- corundum (Al2O3), Bi at the Al position, net spin 0 μB at charge 0 and 1 μB at charge -1: HISS (remark: this method missed its lab check) charge-state transition level (0/−) referenced to the VBM 7.72 eV, charge-state transition level (0/−) under the CBM 1.73 eV
- Si2Ti in Fddd, orthorhombic, Os at the Si position: r2SCAN (remark: not checked against measurements) dissolution energy of Os with elemental bulk Os and Si as reference states 1.50 eV
- amorphous indium zinc oxide with an atomic In:Zn ratio of 2:1, O atom (bonded to 2 In and 1 Zn; 3.05 Å from the defect) at interstitial H (charge -1; as a hydroxyl; nearest metals Zn at 2.4 Å, In at 2.5 Å, Zn at 2.8 Å, Zn at 2.8 Å and Zn at 2.9 Å): r2SCAN (remark: such values missed their lab check; a learned potential made the glass; it may ionize in a larger cell; metals trap two of the electrons, and in HSE06 such forms are almost never as stable as charge +1; includes a lasting rearrangement of the glass) ¹⁷O NMR quadrupolar coupling parameter C_Q 4.16 MHz, η (EFG) 0.08
- a Ge dangling bond (backed by two Si and one Ge) near the interface of SiO2 on relaxed Si0.25Ge0.75(001), 0.9 Å into the Si0.25Ge0.75 from interface 1, total charge 0, reaction: Ge• + H2O → Ge-OH + H: RPBE + transition-state theory with a kT/h prefactor (remark: one path at one site in one model; the released atom ends up bonded, not free; the products have a lower arrangement; not checked against measurements) log10 kr (s⁻¹, ZPE-corrected, T = 125 °C) 9.0, log10 kr (s⁻¹, ZPE-corrected, T = 400 °C) 10.8
- AlN in P6_3mc, hexagonal, Sc_Al at a c-type screw threading dislocation, Burgers vector [0001], line along [0001], lowest core structure found, one defect per 10.0 Å of line: r2SCAN dNN(Sc) at the dislocation core, q = 0 2.17 Å, Löwdin charge on Sc at the dislocation core in charge state 0 1.34 e, separation between the most favourable binding site and the centre of the dislocation core in charge state 0 1.9 Å, excess Voronoi cell volume in the defect-free core at its preferred segregation site (charge state 0) 18.8 %
- c-BP, Cu at the B position, charge -2, no free-carrier scattering, 1e20 defects/cm³: PBEsol (partly with r2SCAN force constants) + T-matrix and Boltzmann transport (remark: the same calculation in r2SCAN missed its lab check on dopants that give free carriers; from a small supercell, whose images affect the defect strongly) κL at 200 K 251 W/m-K, κL at 400 K 121 W/m-K, κL at 600 K 86.6 W/m-K
- solid Al2(C4H11OSi)2(CH2SiMe3)4 (C4H11OSi has SMILES C[Si](C)(C)C[O-], CH2SiMe3 has SMILES C[Si](C)(C)[CH2-]), molecular crystal, space group P-1, 2 formula units per primitive cell, hypothetical packing copied from the Ga analogue: rev-vdW-DF2 average length of the Al–O bonds 1.874 Å, average length of the Al–C bonds 1.973 Å, shortest intermolecular hydrogen–hydrogen contact distance 2.10 Å, shortest intermolecular C···H distance 2.73 Å, shortest intermolecular Si···H distance 3.43 Å
- splitting of surface-bound CH3CH(CH3)OH into surface-bound CH3CH(CH3)O and H on the rhodium (111) surface already carrying 1.9 ethylcyclopentadienyl ligands per square nanometer, 1.57 nm² cell: r2SCAN+rVV10//rev-vdW-DF2 (remark: the same calculation in rev-vdW-DF2 missed its lab check on clean surfaces' barriers; the slab's lower magnetic state isn't used) Ea from the adsorbed reactant 0.65 eV
- gas-phase proton-transfer reaction TiI4 + CH3CH2OH → Ti(CH3CH2O)I3 + HI: ωB97X-D3(BJ) bond length r(Ti–I) (reactant 1, reacting bond) 2.49 Å, MBO(Ti–I) for the reacting bond in the first reactant 1.33, Hirshfeld stockholder charge of the first reactant's titanium atom 0.17 e, internuclear distance of the reacting H–O bond in the second reactant 0.96 Å, second-reactant Mayer bond order for the H–O bond that undergoes reaction 0.98
- (001)-oriented polar orthorhombic ZrO2 (space group Pca2_1) between short-circuited titanium-terminated TiN(111) electrodes, 8 cation planes thick, rock-salt TiN strained to fit the film, abrupt single-domain model, polarization counted from cubic fluorite, with 1/2 H added for each outermost cation at its top interface, polarized away from the top interface: r2SCAN+rVV10 (remark: not checked against measurements; a band edge is near the Fermi level in r2SCAN+rVV10, so carriers may spill into the film) polarisation along the film normal at mid-thickness as a proportion of its bulk value 89 %
- gas-phase protolysis Hf(N(CH3)2)3Cp + N2H4 → Hf(N(CH3)2)3(NH2NH) + CpH: transition-state theory with Eckart tunneling on ωB97M-V//ωB97X-D3(BJ) (remark: this method missed its lab check on rates) log10 of the reaction efficiency k/k_coll at 100 °C in the high-pressure limit -17.5, log10 of the reaction efficiency k/k_coll at 200 °C in the high-pressure limit -15.1, log10 of the reaction efficiency k/k_coll at 300 °C in the high-pressure limit -13.5, log10 of the reaction efficiency k/k_coll at 400 °C in the high-pressure limit -12.4
- a regular O atom near the interface of SiO2 on 4H-SiC(1-100), 1.1 Å into the amorphous SiO2 from interface 1, total charge +1, reaction: H in a bond of the channel → H on the interface's O: HSE06 + transition-state theory with a kT/h prefactor (remark: one path at one site in one model; not checked against measurements) log10 kf (kf in s⁻¹, ZPE-corrected) at 125 °C -1.4, log10 kf (kf in s⁻¹, ZPE-corrected) at 400 °C 4.7, log10 kr (s⁻¹, ZPE-corrected, T = 125 °C) -11.3, log10 kr (s⁻¹, ZPE-corrected, T = 400 °C) -1.2
- (001)-oriented freestanding β-Ga2O3 (C2/m) film 5 cation layers thick, indexed on a 12.2 × 3.0 × 5.8 Å cell, bare: r2SCAN on r2SCAN+rVV10 geometries (remark: not checked against measurements) absolute electrostatic potential energy difference between the vacuum regions on either side of the slab 1.32 eV
- w-ZnO:Cd with Cd at 8.33% of cation sites, (0001) film at +1% biaxial strain, one quasi-random Zn44Cd4O48 cell: PBEsol (remark: not checked against measurements; the gap is narrow, which makes responses unsure) electromechanical coupling coefficient k_t² 9.5 %
- a Si dangling bond (backed by three N) near the interface of Si3N4 on GaN(1-100), 4.5 Å into the amorphous Si3N4 from interface 1, total charge 0, reaction: Si• + H2 → Si-H + H: HSE06 (remark: one path at one site in one model; the released atom ends up bonded, not free; not checked against measurements) energy barrier from the initial state to the transition state 0.49 eV
- decomposition of Zr(CH3O)(CH3)* to Zr(CH3)* + CH3O* on D0₂₃-structured (I4/mmm) ZrAl3(110) with Al termination: r2SCAN+rVV10//rev-vdW-DF2 (remark: this method puts whole depositions too far uphill) reaction energy with each species adsorbed separately 0.38 eV